DFT results

Task: estimate the r2SCAN+rVV10 result for HCOOH on amorphous Al2O3 (7.2 F per nm²) (non-dissociative adsorption, θ = 0.90 nm⁻²) (remark: one small patch, and a learned potential made the glass; the surface is metastable, as it has a lower form).
Answer: E_def(surface) 0.58 eV, distortion energy of the adsorbate, E_dist,ads 0.28 eV, E_int between the deformed adsorbate and surface -2.62 eV, E_c^nl contribution to E_ads -0.16 eV, ΔZPVE upon adsorption 0.06 eV and highest-frequency harmonic mode of the adsorbate 3180 cm⁻¹